First-principles data

Calculations on Si substituting for Ti in TiCr2 in Fd-3m (1 in 8) with r²SCAN+rVV10 yield a density of states within about 0.4 eV of the Fermi level of 0.613 states/eV per atom.
With PBEsol, we obtain for Zr substituting for Nb in NbGe2 in P3212 (1 in 9) a density of states within about 0.4 eV of the Fermi level of 0.339 states/eV per atom.